First-principles data

Crystal	Symmetry	System	Method	Remark	Result
zircon (ZrSiO4)	-	La incorporated on the Zr sublattice (La_Zr), charge state -1	r²SCAN	such values missed their lab check, which had only other elements	initial-state Zr 3d core-level binding-energy shift relative to the perfect crystal, averaged over 4 atoms 3.7 Å from the defect center -0.29 eV
HfZrO4	Pc	La on Hf's site next to interstitial H, polar orthorhombic phase, Hf and Zr in alternate (001) planes, charge -2	r²SCAN	such values missed their lab check, which had only other elements	initial-state Zr 3d core-level binding energy shift relative to the pristine crystal for an atom 2.6 Å from the defect center -0.51 eV